We ran DFT-LDA on the (11-20) surface of BaSrAu4 in P6/mmm (9.5 Å film) and found that its theoretical band gap is 0.00 eV.
When Cu$_{2}$TaNb$_{3}$Sb$_{6}$ in #42 is calculated with mBEEF, the theoretical band gap is 0.00 eV.
When a (010) slab of Au$_{4}$CuGa in #65 (d$_{slab}$ = 10.9 Å) is calculated with r2SCAN+rVV10, the theoretical band gap is 0.00 eV.
When a (100) slab of Mg$_{2}$TaN$_{3}$ (film thickness ca. 10 Å, Miller–Bravais indices {11-20} in the hexagonal parent, Ca substitution at the outermost Mg positions) is calculated with vdW-DF, the theoretical band gap is 2.26 eV.